Simulation summary

Formula, Case, Theory, Remark, Core-level As 3d5/2 binding-energy shift (relative to As bonded to 3 H in gaseous AsH3) [eV]
bare (010) face of beta-Ga2O3, "As atom (in AsH2; bonded to 2 H, and to 2 Ga of the surface) of reacted AsH3 (split into AsH2 (on Ga) and H (on O)), at a coverage of 0.73/nm²", PBEsol ΔSCF on r2SCAN+rVV10 geometries, "not checked against measurements; the surface is metastable, as it has a lower form; other products may be lower", -0.62